Calculations on ScAlO3 in R3c, no. 161 with LAK (remark: doubtful: it includes the strain energy of another functional's geometry) yield an E_f of -3.6 eV atom⁻¹.
With MACE-MPA-0 (machine-learned potential), we obtain for Ni2Al5 in P63/mmc, no. 194 an E_f of -0.4 eV atom⁻¹.